Q: What does HSE give for a nearest-neighbor Na$_{Mg}$–N$_{O}$ pair in MgO (#225) (charge +3, spin 1/2, about C1 symmetry, nucleus: Na with 5 O at 2.13 to 2.27 Å and 1 N at 2.31 Å, part of the defect, 2.31 Å from the atom with the most spin) (remark: the isotropic part lacks core polarization)?
A: The isotropic ²³Na HFCC is -5.19 MHz and the ²³Na axial hyperfine parameter b (with A∥ = a + 2b) is 0.71 MHz.